According to DFT (r2SCAN), HfVSi (P4/nmm) has a hafnium 5d density of states at the Fermi energy per eV per hafnium atom of 0.37, a vanadium 3d density of states at the Fermi energy per eV per vanadium atom of 0.69 and a silicon 3p density of states at the Fermi energy per eV per silicon atom of 0.054.
At the r2SCAN+rVV10 level, Nb2PdS6 (C2/m) shows a palladium 4d density of states at the Fermi energy per eV per palladium atom of 0.063, a niobium 4d density of states at the Fermi energy per eV per niobium atom of 0.33 and a sulfur 3p density of states at the Fermi energy per eV per sulfur atom of 0.078.
At the r2SCAN+rVV10 level, CaBiIn2Te4 (P2/m) shows a heat of formation of -0.67 eV atom⁻¹.
At the r2SCAN+U+rVV10 level, Fe(CO3)2 (P-3) shows a 3d orbital population per Fe atom (occupied states) of 5.6, a Fe 3d-band center vs. EF (occupied states) of -6.14 eV, a 2p orbital population per C atom (occupied states) of 1.3, a C 2p-band center vs. EF (occupied states) of -6.21 eV, a 2p orbital population per O atom (occupied states) of 4.7 and an O 2p-band center vs. EF (occupied states) of -3.50 eV.
According to r2SCAN+U+rVV10 shifted to the HSE06 gap, In2CrSnCl6 (P-1) has a static refractive index n(0) of 2.07, an electronic dielectric constant of 4.29, a real refractive index (589 nm) of 2.16, an optical birefringence (λ → ∞) of 0.040, a Δn(589 nm) of 0.051 and an energy at which direct absorption first reaches 1 per micrometre of 2.65 eV.
At the DFT (r2SCAN) level, BaRh3Ge2 (P6/mmm) shows a heat of formation of -0.71 eV atom⁻¹.
At the r2SCAN+rVV10 level, the 119Sn Mössbauer spectrum of Ga2SnSb (I-42d) shows a Sn Mössbauer shift δ (w.r.t. CaSnO3 or SnO2) of 2.06 mm/s, a Mössbauer quadrupole splitting of tin of -0.41 mm/s, an electric field gradient Vzz at Sn of 4.94 ×10²¹ V/m² and an EFG asymmetry parameter η at the Sn site of 0.00.
According to hybrid DFT (HSE06), K2Zr(C2O4)3·2H2O (C2/c) has a calculated band gap of 4.43 eV.
According to DFT (r2SCAN), CuMgInF6 (P42nm) has an average Cu Bader charge of 0.87 e, an average Mg Bader charge of 1.80 e, an average In Bader charge of 2.19 e and an average F Bader charge of -0.81 e.
According to DFT (r2SCAN), Ca2Mg12Ga7 (P-3) has a stiffness matrix element C15 of 1.4 GPa.
According to r2SCAN+rVV10, SrCa5Te6 (C2/m) has an electron effective mass me* at 5° to [101] of 0.36 m0 and an effective electron mass m*e (⊥ to that direction) of 0.37 m0.
At the r2SCAN+rVV10 level, Rb2Hg2PdCl8 (C2/m) shows a shear modulus of 9.4 GPa, a modulus of elasticity in tension of 24.2 GPa, a Poisson coefficient of 0.28, a density of 4.58 g/cm3, a bulk modulus (K) of 18.3 GPa and a universal elastic anisotropy index of 0.51.
According to r2SCAN+rVV10, C11H19N3O6 (P-1) has a 2p orbital population per C atom (occupied states) of 2.7, a centre of gravity of the occupied C 2p states with respect to the top of the valence band of -4.97 eV, a 1s orbital population per H atom (occupied states) of 0.6, a centre of gravity of the occupied H 1s states with respect to the top of the valence band of -5.71 eV, a 2p orbital population per O atom (occupied states) of 4.8 and a centre of gravity of the occupied O 2p states with respect to the top of the valence band of -2.72 eV.
According to DFT (r2SCAN), Sc5AgIn6 (Immm) has a maximum sphere-projected spin moment of 0.44 μ_B.
At the r2SCAN+rVV10 level, CoPtS4 (P2/m) shows a position of the reflectivity dip of 720 nm and a R_min at the reflectivity dip of 39 %.
According to DFT (r2SCAN), NbNi9Sn2 (P4/mmm) has an Im ε_inter at ħω = 3 eV of 16 and an Im ε_inter at ħω = 5 eV of 7.4.
At the r2SCAN+rVV10 level, SrSn5Te6 (C2/m) shows a slope of Eg versus pressure of -57.0 meV/GPa, a calculated hydrostatic deformation potential of the gap (dE_g/dlnV) of 2.53 eV, a calculated direct band gap deformation potential ∂Eg,dir/∂ln V of 2.53 eV and a bulk modulus (K) of 44.4 GPa.
According to DFT (r2SCAN), Sr3In3Ga2 (Cmcm) has an average Bader volume of Sr of 21.7 Å^3, an average Bader volume of In of 35.8 Å^3 and an average Bader volume of Ga of 29.1 Å^3.
At the DFT (r2SCAN) level, YTi5 (P-62m) shows a perceptual lightness L* of 82, a colour parameter a* of -4, a CIELAB b* of 2 and a C* of 4.
According to DFT (r2SCAN), Y2MgRh5Si2 (P4/mbm) has a worst-axis ρ0λ of 76.9 ×10⁻¹⁶ Ω m².
According to DFT (r2SCAN), CaZn3Si2 (C2/m) has a worst-axis ρ0λ of 45.5 ×10⁻¹⁶ Ω m².
According to DFT (r2SCAN), Zr2Pd2Al (C2/c) has an Im ε_inter at ħω = 0.5 eV of 82, an Im ε_inter at ħω = 0.75 eV of 65, an Im ε_inter at ħω = 1 eV of 49, an Im ε_inter at ħω = 1.25 eV of 36, an Im ε_inter at ħω = 1.5 eV of 28 and an Im ε_inter at ħω = 2 eV of 16.
At the r2SCAN+U level, Cs2CuPuBr6 (C2/m) shows an energy above the hull (EAH) of 16 meV/atom and a density of 4.83 g/cm3.
According to hybrid DFT (HSE06), Mn2FeO5 (Cmcm) has a calculated Eg (one spin channel) of 4.61 eV.
At the DFT (r2SCAN) level, SiO2 (I-43m) shows a bandgap (r2SCAN, SOC not included) of 6.52 eV. As measured, SiO2 (amorphous, fused silica) has a band gap of 9.0 eV (298 K).
At the r2SCAN+U level, LiFeSi2O6 pyroxene (P21/c) shows a shear modulus of 67.7 GPa, a modulus of elasticity in tension of 164 GPa, a Poisson coefficient of 0.21, a density of 3.43 g/cm3, a bulk modulus (K) of 92.4 GPa and a universal elastic anisotropy index of 0.28.
According to r2SCAN shifted to the HSE06 gap, GaZr2(PO4)3 (R-3c) has an energy at which direct absorption first reaches 1 per micrometre of 5.77 eV, a calculated offset of the absorption onset above the band gap of 0.03 eV, an energy at which direct absorption first reaches 10 per micrometre of 5.86 eV, an optical absorption coefficient for vertical transitions at a wavelength of 589 nm of 0.00 per μm and an ideal solar conversion efficiency of a 0.5 micron thick PV cell without phonon-assisted absorption of 0.0 %.
At the r2SCAN+rVV10 level, RbNaTiS3 (Cmcm) shows a VB1–VB2 splitting of 0.00 eV.
According to DFT (r2SCAN), ThPtGa (P-62m) has an Im ε_inter at ħω = 3 eV of 14 and an Im ε_inter at ħω = 5 eV of 13.
According to hybrid DFT (HSE06), Mg14CoVO16 (P4/mmm) has a largest magnitude of the magnetisation integrated over one Co-centred atomic sphere of 2.61 μ_B and a largest magnitude of the magnetisation integrated over one V-centred atomic sphere of 2.19 μ_B.
According to r2SCAN+rVV10, Y2NiTe (R3m) has an Im ε_inter at ħω = 0.5 eV of 34, an Im ε_inter at ħω = 0.75 eV of 33, an Im ε_inter at ħω = 1 eV of 22, an Im ε_inter at ħω = 1.25 eV of 26, an Im ε_inter at ħω = 1.5 eV of 14 and an Im ε_inter at ħω = 2 eV of 10.
At the r2SCAN+U+rVV10 level, Fr2CuMoCl6 (Fm-3m) shows an average Bader volume of Fr of 36.3 Å^3, an average Bader volume of Cu of 12.6 Å^3, an average Bader volume of Mo of 14.5 Å^3 and an average Bader volume of Cl of 26.7 Å^3.